First-principles data

crystal, system, method, remark, summed spin population Σρ(Hf) [electrons], summed spin population Σρ(O) [electrons], summed spin population Σρ(Y) [electrons]
ferroelectric orthorhombic hafnia, "yttrium incorporated on the hafnium sublattice paired with an oxygen vacancy, defect charge +2, S = 1/2, O position (3 × Hf, d_avg = 2.10 Å), ~C1 point symmetry", r2SCAN on HSE06 geometries, the electron may be partly the host's own, -0.03, 1.03, 0.00